RPBE gives interstitial O at the asymmetric 52.2° grain boundary (3 -4 0)/(2 -11 10) (Σ75) in CsCl-type RuAl (site ranked 115 of 127 from the most stable by a learned potential, 0.75 solute atoms per nm²) (remark: not checked against measurements) an energy change on segregation from the most stable site in bulk RuAl (negative for binding) of 0.38 eV.

rev-vdW-DF2 predicts that the band of the twist of NH2 bonded to Al and Hf (mixed with the wag of NH2 bonded to Al and Hf; one mode per cell) at the reacting site after the step N-H* + Hf(NMe2)4 → N-Hf(NMe2)3* + HNMe2 on (10-10) face of AlN whose topmost Al atoms each carry one NH2 and whose topmost N atoms each carry one H (cell covering 0.9 square nanometres) (remark: the product may have lower forms) has a band position (harmonic approximation) of 887 1/cm.

BEEF-vdW on rescaled rev-vdW-DF2 geometries gives As substituting for one Ir atom at a depth of 0.3 Å in Al/Ir-terminated IrAl(110) (As shifts off the site during geometry optimization) (remark: the same calculation in rev-vdW-DF2 missed its lab check on pure metals) a substitutional impurity formation energy (μ_As set by gaseous AsH3 minus 3/2 H2, μ_Ir by bulk solid Ir) of 0.27 eV and an E_seg (vs. equivalent site 4.4 Å deep, negative when this site is preferred) of -2.63 eV.

transition-state theory on HSE06-D3(BJ)//r²SCAN+rVV10 predicts that the reaction O-[C4H12NSi]* + Ti(NMe2)4 → O-Ti(NMe2)3* + [C4H12NSi]NMe2 (Ti(NMe2)4 = tetrakis(dimethylamido)titanium) at a full inhibitor layer of bis(dimethylamino)dimethylsilane (bound by SiMe2(NMe2)2 + H* → SiC4H12N* + C2H7N; 2.1 per nm²) on amorphous SiO2 with 4.1 OH per 100 Å² of surface (lateral cell area 1.45 nm², under 10 Pa of gas) (remark: not checked against measurements; an unconfirmed saddle; one patch of a glass that a learned potential made; the slab has a lower form; with estimated vibrations) has a log10 of the rate constant from the adsorbed state in s⁻¹ at 250 °C of -12.7.

ωB97X-D3(BJ) predicts that gaseous Ta(SiH3)F4 (name: tetrafluoro(silyl)tantalum) has a ZPE of 0.917 eV.

HSE06 on r²SCAN geometries predicts that an extra Al atom in organosilicate glass (SiCOH) with CH2 as a quarter of its bridges (defect charge +1, ensemble average over cells) (remark: not checked against measurements; the glass is a bond-switching model; an electronic state is unsure) has a barrier for 10 Å migration out of its deepest site of 3.44 eV.

PBEsol ΔSCF on r²SCAN+rVV10 geometries gives an N atom (bonded to 2 C) of intact adsorbed 1,2,4-triazole on pristine TiN(100) (θ = 0.86 nm⁻²) (remark: its lab check passed, but had no case like this; a charge-transfer final state, so the main line may lie higher) a N 1s core-level binding energy relative to EF (calibrated against one experimental peak) of 399.75 eV and a N 1s core-level shift with respect to the substrate line of 2.32 eV.

r²SCAN+rVV10//rev-vdW-DF2 predicts that the reaction Si(CH3)2* → SiCH3* + CH3* on Mo(110) (remark: not checked against measurements) has a ΔE of reaction with adsorbates at infinite separation of -0.99 eV.

r²SCAN molecular dynamics gives a primary N recoil in silicon nitride (β-Si3N4 structure, on a threefold axis, bonded to 3 Si, 182-atom cell at 0 K, kicked along [-0.81 1 -0.19 -0.42], 18° from pointing at a bonded neighbour, on a line that passes 0.6 Å from the Si atom 1.6 Å ahead) (remark: not checked against measurements) a total formation energy of the relaxed defects left by a recoil of 32.6 eV of 9.64 eV and a total formation energy of the relaxed defects left by a recoil of 35.7 eV of 9.64 eV.

PBEsol ΔSCF on r²SCAN geometries predicts that Si on Ga's site next to interstitial F in wurtzite GaN [P63mc] (charge 0, atom: Si with 1 F at 1.79 Å and 4 N at 1.83 to 1.85 Å, part of the defect) (remark: such values missed their lab check; the frozen core may make Si's shifts 10 to 20% too large) has a Si 2p binding energy minus that of silicon substituting for gallium in charge state +1 of -0.19 eV.

ωB97M-V/SMD//B3LYP-D4 predicts that the aqueous oxidation of the Ge-Ge bond of GeH3-GeH3 (a cluster model of germanium) by HO2⁻ (oxidation in a single elementary step, 1 molar etchant, 3 more waters included explicitly) (remark: this method missed its lab check; probably too high, as this functional overestimates saddles with a long O-O bond) has a Gibbs energy of the transition state relative to the separated reactants (2 Ge-O bonds form, Ge-Ge breaks, O-O breaks and H transfer, 25 °C) of 122.6 kJ/mol.

optB88-vdW//rev-vdW-DF2 gives SiH3Cl* → SiH2Cl* + H* on Si-terminated C54-TiSi2(111) with 17.6 Ti/nm² preadsorbed (1.36 nm² of surface per periodic cell) (remark: the same calculation in rev-vdW-DF2 missed its lab check on clean surfaces' barriers; the program warned about an electronic state; the path may rise further; only an estimate, as no saddle converged; a reactant or product has no intact minimum; further bonds break past the saddle) a transition-state energy relative to the gas-phase reactant of -0.58 eV.

r²SCAN on rescaled PBEsol geometries gives a freestanding (111) thin film (t = 0.4 nm) of cubic cobalt [Fm-3m] (2 monolayers) a max. site magnetic moment of 1.89 Bohr magnetons and a sum of local magnetic moments per 2-atom cell of 3.78 Bohr magnetons.

LAK ΔSCF on r²SCAN geometries gives an O atom (neighbours In at 2.16 Å (which has 5 O), In at 2.17 Å (6 O), In at 2.20 Å (6 O), In at 2.26 Å (6 O)) in amorphous In-Ga-Zn oxide (In:Ga:Zn = 4:2:3) (defect-free, quenched sample 2) (remark: not checked against measurements; a learned potential made the glass) an O 1s core-level binding energy shift relative to the O average in the defect-free film of -0.60 eV.

harmonic transition-state theory on r²SCAN+rVV10//rev-vdW-DF2 predicts that the elementary step Mo(NH)Cl2* + H* → Mo(NH)Cl* + HCl* on β-Mo2N(001) with mixed Mo/N termination (remark: the same calculation in rev-vdW-DF2 missed its lab check on barriers; the saddle is only one stage's, and another may be higher; DFT didn't follow the whole path) has a log10 of the forward rate constant in s⁻¹ at 200 °C, per site at unit coverages of -14.6, a log10 of the forward rate constant in s⁻¹ at 300 °C, per site at unit coverages of -9.8, a log10 of the forward rate constant in s⁻¹ at 400 °C, per site at unit coverages of -6.4 and a common logarithm of the rate constant of the back reaction in s⁻¹ per site, at 300 °C and unit coverages of 4.9.

r²SCAN+rVV10 predicts that m-ZrO2 (space group P21/c) with substitutional La at 12.5% and Ce at 6.25% of cation sites plus charge-compensating vacancies at 3.12% of O sites (fully relaxed Zr26La4Ce2O62 supercell, one special quasi-random structure) (remark: not checked against measurements) has a one third of the trace of the optical dielectric tensor of 4.90.

transition-state theory on PBEsol with r²SCAN+rVV10's prefactor predicts that a single Ru adatom on a pseudomorphic Au monolayer on Ru(0001) (remark: not checked against measurements; the added element's arrangement is assumed; only a scale, as the barrier is under 3 kT) has a k_hop per path along the easiest direction (T = 25 °C) of 2.4e+11 s⁻¹, a k_hop per path along the easiest direction (T = 100 °C) of 3.8e+11 s⁻¹, a k_hop per path along the easiest direction (T = 250 °C) of 6.5e+11 s⁻¹ and a k_hop per path along the easiest direction (T = 400 °C) of 8.6e+11 s⁻¹.

DFT (r2SCAN) predicts that layered hexagonal (held flat) AlN with Cr on 16.7% of the cation sites (stress-free, one quasi-random Al40Cr8N48 cell) (remark: not checked against measurements; an electronic state is unsure) has a lattice constant a of 3.328 Å and a unit-cell dimension along the c axis of 4.128 Å.

LAK on r²SCAN geometries predicts that an O atom (bonded to 3 In and 1 Zn; 3.03 Å from the defect) at an O vacancy holding one H (charge -1; as H on metal; the missing O was bonded to 3 In; nearest metals In at 2.0 Å, In at 2.2 Å, In at 2.3 Å, Ga at 3.2 Å and Zn at 3.6 Å) in underdense amorphous InGaZnO4 of density 4.75 g/cm³ (remark: such values missed their lab check; a learned potential made the glass; it may ionize in a larger cell; metals trap two of the electrons, and in HSE06 such forms are almost never as stable as charge +1) has a ¹⁷O quadrupole coupling constant (C_Q) of 2.28 MHz.

DLPNO-CCSD(T)/CBS//B3LYP-D4 plus ωB97M-V/SMD solvation gives H3O⁺-assisted hydrolysis of Si(OH)3–OSiH3 (a cluster mimicking SiO2) at the Si–O bond in water (1 further explicit water, etchant at 1 mol/L, associative path) (remark: this method missed its lab check; in ωB97M-V/SMD it lies below a neighboring minimum, so is no barrier from that side; with so few waters the separated reactants lie too high, so the etchant seems too reactive) a free energy of TS1 (Si–O formation with H transfer) relative to the isolated reactants at 25 °C of 75.1 kJ mol⁻¹ and a ΔG(TS2, Si–O cleavage + H transfer) vs. separated reactants at 25 °C of 79.4 kJ mol⁻¹.

scalar-relativistic MP2 predicts that an isolated neutral As–Y atom pair (different orbitals for different spins, lowest state found) (remark: unlike r2SCAN's) has a difference between the numbers of majority- and minority-spin electrons at 1.3 Å of 0.00.

HSE06-D3(BJ) on r²SCAN+rVV10 geometries predicts that one P atom on free-standing monolayer h-BN with a single B vacancy (at the transition state for passing through) has a theoretical occupied–unoccupied gap at the Brillouin-zone centre (71-atom periodic sheet) of 1.65 eV.

RPBE on rescaled r²SCAN geometries predicts that H trapped at a vacancy of O in IrO2 [P42/mnm] (H next to 3 Ir and 1 O, including the vacancy's formation, H taken from H2 gas, removed O referred to the pure element) (remark: not checked against measurements) has a solution energy without ZPE correction of 2.46 eV and an impurity solution energy after r2SCAN zero-point correction of 2.50 eV.

ωB97M-V//ωB97X-D3(BJ) predicts that gas-phase GeOF2 fragmenting into GeF2 and atomic oxygen (remark: not checked against measurements) has a bond strength (BDE, 0 K) of 2.73 eV.

ωB97M-V/SMD//B3LYP-D4 gives the HF-facilitated splitting of the Si–N linkage of Si(NH2)2(OH)-NHSiH3 (a molecular model of silicon nitride) by water in aqueous media (extra explicit waters: 3, etchant: 1 M, mechanism: associative) (remark: this method missed its lab check; probably overstates the barrier, as another protonated group would leave first; ωB97M-V's Si-N barriers are far below those from measured etch rates) a Gibbs free energy of activation ΔG‡ at 25 °C for the greatest climb from the reactants or any previously reached minimum (whether or not on the path) of 57.9 kJ mol⁻¹, a log10(k_Eyring/s⁻¹) per bond at 25 °C with 1 mol/L etchant of 2.6 and a common logarithm of the per-bond second-order rate constant k2 in L mol⁻¹ s⁻¹ (Eyring theory, 25 °C, infinite dilution) of 9.2.

DFT (r2SCAN) gives a substitutional Li impurity at the Zr site in monoclinic zirconium dioxide [P2_1/c] a r_min(Li–O), charge state q = +1 of 1.92 Å, a Li off-site displacement, q = +1 of 0.80 Å, a r_min(Li–O), charge state q = 0 of 1.93 Å and a Li off-site displacement, q = 0 of 0.47 Å.

HISS + transition-state theory with a kT/h prefactor gives a Si dangling bond (backed by one Ge, one O and one Si) near the interface of SiO2 on Si0.5Ge0.5(001) strained to Si (0.7 Å into the Si0.5Ge0.5 from interface 2, total charge +1, reaction: among the atoms of Si-H + H in a bond of the channel, a step that breaks Si-H and Si-H and forms Si-Si and H-H) (remark: one path at one site in one model; a more direct path may be much lower; the H2 is bound to the site; the same calculation in HSE06 missed its lab check) a decadic logarithm of the forward rate constant in 1/s, corrected for zero-point energy, at 125 °C of -2.0, a decadic logarithm of the forward rate constant in 1/s, corrected for zero-point energy, at 400 °C of 4.3, a log10 kr (s⁻¹, ZPE-corrected, T = 125 °C) of 3.6 and a log10 kr (s⁻¹, ZPE-corrected, T = 400 °C) of 7.7.

rev-vdW-DF2 predicts that CH3CHCHC on Rh(111) has a q_Bader(ads) of -0.33 e, an adsorption-induced work function change at a coverage of one adsorbate per 1.01 nm² of -0.54 eV and a largest harmonic frequency of the adsorbed species of 3009 1/cm.

ωB97M-V/SMD//B3LYP-D4 predicts that OH⁻ attack on a GeH3-SnH3 cluster representing GeSn with Ge–Sn bond rupture in aqueous medium (3 extra explicit H2O, [etchant] = 1 M, direct route, no adduct) (remark: this method missed its lab check) has a contribution of the gas-phase electronic energy to Δ‡G at T = 25 °C of -15.3 kJ mol⁻¹, an implicit solvation term in ΔG‡ (25 °C) of 76.9 kJ mol⁻¹, a contribution of the zero-point energy change to the free energy of activation at 25 °C of -3.7 kJ mol⁻¹, a thermal enthalpy part of the Gibbs energy barrier at 25 °C of -0.7 kJ mol⁻¹ and an entropy term (-TΔS) of the free energy barrier at 25 °C of 49.1 kJ mol⁻¹.

RPBE//rev-vdW-DF2 gives a TiCl3 adsorbate on γ-phase TiAl(110) with Al termination (remark: the same calculation in rev-vdW-DF2 missed its lab check; may include the slab's own magnetism) an adsorption energy E_ads (negative = bound) of -1.76 eV and a ΔEf (vs. Ti(s), HCl(g), H2(g)) of -4.59 eV.

HSE06+rVV10 on r²SCAN+rVV10 geometries gives one Bi atom on free-standing graphene with a six-atom hole (one ring) whose 6 rim atoms each carry one H (remark: not checked against measurements; assumes that the spin changes freely) an Eb for penetration through the sheet, from the landing site of 1.86 eV.

hybrid DFT (HSE06) predicts that the Al vacancy in sapphire (aluminum oxide) (charge +2, spin 3/2, about C1 symmetry, nucleus: Al with 6 O at 1.82 to 2.00 Å, 3.49 Å from the atom with the most spin) (remark: a lower, rearranged state exists; the state is in doubt; the sign means little, as η is near 1) has a quadrupole coupling constant CQ(²⁷Al) of -2.84 MHz and an asymmetry parameter η of 0.95.